First-principles data

PBE gives monoclinic yttrium oxyorthogermanate (Y2GeO5) [C2/c, monoclinic] ((001) biaxial strain, ε∥ = +1.6%, ε⊥ = 0) (remark: doubtful) a hole mass (harmonic mean over directions) of 2.071 m_e.
LDA predicts that monoclinic Pb3ZrHf2O9 [Pm, monoclinic] has a hole mass (harmonic mean over directions) of 0.583 m_e.
revPBE+D3(BJ) predicts that Al4SeS3 [P3m1] has a hole mass (harmonic mean over directions) of 0.515 m_e.
r2SCAN gives orthorhombic Sr3ZrSn2O9 [Pmm2, orthorhombic] (remark: doubtful) a hole mass (harmonic mean over directions) of 1.685 m_e, a shear modulus (Hill average) of 99.77 GPa, a Young's modulus (Hill average) of 249.3 GPa, a Poisson's ratio (Hill average) of 0.249 and a longitudinal speed of sound in a polycrystal of 7.088 km/s.
optB88-vdW predicts that Na2YAuCl6 [Fm-3m] (at 6 GPa) has a hole mass (harmonic mean over directions) of 0.633 m_e.
PBE predicts that monoclinic Sc2InAl3N6 [C2/m, monoclinic] has a hole mass (harmonic mean over directions) of 0.456 m_e.
r2SCAN predicts that tetragonal Ba2SrSn3O9 [P4/mmm, tetragonal] (in the Ba2SrTi3O9 lattice) (remark: doubtful) has a hole mass (harmonic mean over directions) of 1.319 m_e.
PBE gives aluminate sodalite Cd4Al6O12S (under uniaxial strain of -1% in the [111] direction) (remark: doubtful) a hole mass (harmonic mean over directions) of 5.438 m_e.
PBE+U predicts that rhombohedral indium gallium zinc oxide (InGaZnO4) [R3m, rhombohedral] (remark: doubtful) has a hole mass (harmonic mean over directions) of 1.332 m_e.
PBEsol predicts that trigonal Ga5AlP4As2 [P3m1, trigonal] (under uniaxial strain of +0.8% in the [11-20] direction) has a hole mass (harmonic mean over directions) of 0.184 m_e, an energy relative to the unstrained cell of 0.475 meV/atom and a uniaxial stress, positive in tension of 0.890 GPa.
mBJ gives orthorhombic Ti2N2O [Cmc2_1, orthorhombic] (applied [100]–[001] shear of +1.2%) (remark: doubtful) a hole mass (harmonic mean over directions) of 2.259 m_e.
PBE gives tetragonal WMoO6 [P4/mmm, tetragonal] (remark: doubtful: the gap is so narrow that the bands may be inverted) a hole mass (harmonic mean over directions) of 1.770 m_e.
GLLB-SC gives Cu4ClI3 [Cm] a hole mass (harmonic mean over directions) of 0.507 m_e.
PBE gives wurtzite gallium mononitride ((0001) plane strained biaxially by -1%) a hole mass (harmonic mean over directions) of 0.415 m_e, an energy relative to the unstrained cell of 3.019 meV/atom and a mean in-plane stress, positive in tension of -4.168 GPa. When unstrained GaN (P63mc) is measured, the hole mass is 0.6 m_e (300 K).
GLLB-SC predicts that monoclinic GaAl2N3 [Cm, monoclinic] (under uniaxial strain of -3.6% in the [100] direction) has a hole mass (harmonic mean over directions) of 0.681 m_e.
PBE+D3(BJ) predicts that monoclinic Ge2SiN4 [Cc, monoclinic] ((001) biaxial strain, ε∥ = -1.5%, ε⊥ = 0) (remark: doubtful) has a hole mass (harmonic mean over directions) of 1.387 m_e.
LDA predicts that O3-nickel(IV) oxide ((0001) plane strained biaxially by -1.2%) has a hole mass (harmonic mean over directions) of 3.266 m_e, an energy relative to the unstrained cell of 4.015 meV/atom and a mean in-plane stress, positive in tension of -5.376 GPa.
LDA gives rhombohedral Pb2ZrSnO6 [R3m, rhombohedral] (at p = 7.5 GPa) a hole mass (harmonic mean over directions) of 0.678 m_e.
PBEsol gives CsCl-type rubidium bromide [Pm-3m, cubic] a hole mass (harmonic mean over directions) of 1.095 m_e.
r2SCAN+rVV10 gives hexagonal Si3Ge3N8 [P-6, hexagonal] (remark: doubtful) a hole mass (harmonic mean over directions) of 4.411 m_e.
r2SCAN gives tetragonal scandium orthoniobate (ScNbO4) [P-4m2, tetragonal] a hole mass (harmonic mean over directions) of 1.322 m_e.
vdW-DF-cx gives InGaS2 [P-6m2] a hole mass (harmonic mean over directions) of 0.319 m_e, a shear modulus (Hill average) of 19.97 GPa, a Young's modulus (Hill average) of 50.42 GPa, an elastic constant C11 of 88.28 GPa and an elastic constant C12 of 28.19 GPa.
PBE+D3 gives orthorhombic Ga4P3As [Amm2, orthorhombic] a hole mass (harmonic mean over directions) of 0.172 m_e.
PBE predicts that a freestanding sheet of molybdenum(IV) telluride (MoTe2) has a hole mass (harmonic mean over directions) of 0.682 m_e and a mean in-plane Young's modulus of the sheet of 78.80 N/m.
PBEsol gives tetragonal CuAgAl2Se4 [I-4, tetragonal] a hole mass (harmonic mean over directions) of 0.342 m_e.
rev-vdW-DF2 gives tetragonal SnGeO2 [P4mm, tetragonal] a hole mass (harmonic mean over directions) of 1.134 m_e.
LDA gives RbKAl2Br8 [Cmmm] a hole mass (harmonic mean over directions) of 2.458 m_e.
PBE gives GaTaO4 [I41/amd] (remark: doubtful) a hole mass (harmonic mean over directions) of 1.026 m_e.
PBEsol gives orthorhombic Ba2TiSnO6 [Amm2, orthorhombic] (under uniaxial strain of +0.8% in the [100] direction) (remark: doubtful) a hole mass (harmonic mean over directions) of 1.115 m_e.
LDA gives MgZnO2 [P3m1] (+2% biaxial strain in the (0001) plane, other dimensions held) a hole mass (harmonic mean over directions) of 0.908 m_e, an energy relative to the unstrained cell of 8.953 meV/atom and a mean in-plane stress, positive in tension of 6.329 GPa.
PBE predicts that monoclinic Rb6GaAlO6 [Cm, monoclinic] ((001) biaxial strain, ε∥ = -3.6%, ε⊥ = 0) (remark: doubtful) has a hole mass (harmonic mean over directions) of 6.914 m_e.
rev-vdW-DF2 predicts that trigonal WMoSeTe3 [P3m1, trigonal] ((0001) biaxial strain, ε∥ = +1%, ε⊥ = 0) has a hole mass (harmonic mean over directions) of 1.355 m_e, an energy relative to the unstrained cell of 2.390 meV/atom and a mean in-plane stress, positive in tension of 1.647 GPa.